| compound | symmetry | system | method | remark | result |
|---|---|---|---|---|---|
| SrCa4O5 | C2/m | hole transport | HSE06 with spin–orbit coupling | - | highest power factor over relaxation time (300 K) 20 ×10¹⁰ W/(m K² s); highest power factor over relaxation time (600 K) 50 ×10¹⁰ W/(m K² s); highest power factor over relaxation time (900 K) 70 ×10¹⁰ W/(m K² s) |
| Th3P4 | I-43d | - | r²SCAN | signs depend on the cell's orientation | piezoelectric strain coefficient (d14) -8.3 pC/N |